CdZn5Te6 in #156, on the lattice of MgZn5Te6; WC; computed direct gap E_g,dir 0.823 eV